Computed values

Calculations on Si-Cl bond cleavage in Si(SiH3)3-Cl (cluster model of halogen-etched Si) by aqueous OH⁻ (with 2 extra water molecules treated explicitly, 1 mol L⁻¹ etchant, direct pathway involving no adduct) with ωB97M-V/SMD//B3LYP-D4 (remark: this method missed its lab check) yield a reactant-complex free energy at 25 °C, referenced to the free reactants of 29.9 kJ mol⁻¹ and a free energy of the product complex with respect to the isolated reactants at 25 °C of -84.3 kJ mol⁻¹. With ωB97M-V/SMD//B3LYP-D4, we obtain for the cleavage of the Si–Si bond in the Si cluster model Si(SiH3)3-SiH3 by aqueous NH2O⁻ (3 additional explicit water molecules, 1 M etchant, associative mechanism) (remark: this method missed its lab check) a reactant-complex free energy at 25 °C, referenced to the free reactants of 25.5 kJ mol⁻¹, a relative Gibbs energy of TS1 (Si-O formation, 25 °C, separated reactants taken as zero) of 33.1 kJ mol⁻¹, a ΔG of the first intermediate (adduct) vs. separated reactants at 25 °C of 17.3 kJ mol⁻¹, a free energy of the second transition state (Si–Si bond breaking) with respect to the isolated reactants at 25 °C of 75.1 kJ mol⁻¹, a G_rel of intermediate 2 after bond scission and attachment of a new group to the center (25 °C, reference: separated reactants) of 55.7 kJ mol⁻¹ and a relative Gibbs energy of the third transition state (hydrogen transfer, 25 °C, separated reactants = 0) of 88.3 kJ mol⁻¹. With ωB97M-V/C-PCM//B3LYP-D4, we obtain for the aqueous oxidation of the Si-H bond of SiH-H on an edge of a ten-atom cage cut from silicon and capped with H, as on a (100) face (a cluster model of silicon) by H2O2 with F⁻ (3 additional explicit water molecules, 1 M preassociated etchant, stepwise oxidation) (remark: this method missed its lab check) a reactant-complex free energy at 25 °C, referenced to the free reactants of 33.0 kJ mol⁻¹, a Gibbs free energy of the first transition state (Si-O bond formation and 2 H transfers) relative to the separated reactants at 25 °C of 74.8 kJ mol⁻¹, a Gibbs free energy change for forming the intermediate adduct from the separated reactants at 25 °C of 66.3 kJ mol⁻¹, a TS2 free energy relative to the sum of the isolated reactants (H-O forms as Si-H and O-O break with H transfer, T = 25 °C) of 122.5 kJ mol⁻¹ and a free energy of the product complex with respect to the isolated reactants at 25 °C of -390.0 kJ mol⁻¹. With LC-ωPBE-D3(BJ)/SMD//B3LYP-D4, we obtain for SiF3–NHSi(CH3)3 + H2O (aqueous Si–N cleavage, SiCN cluster model) (model with 3 extra explicit waters, reacting associatively in pure water) (remark: this method missed its lab check) a reactant-complex free energy at 25 °C, referenced to the free reactants of 24.3 kJ mol⁻¹, a relative Gibbs energy of TS1 (Si-O formation, 25 °C, separated reactants taken as zero) of 29.8 kJ mol⁻¹, a ΔG of the first intermediate (adduct) vs. separated reactants at 25 °C of 13.8 kJ mol⁻¹, a second-intermediate free energy referenced to the free reactants (adduct, 25 °C) of 22.0 kJ mol⁻¹, a G_rel of the 3rd intermediate (adduct, T = 25 °C, zero at isolated reactants) of -25.3 kJ mol⁻¹ and a free energy of the product complex with respect to the isolated reactants at 25 °C of -62.8 kJ mol⁻¹.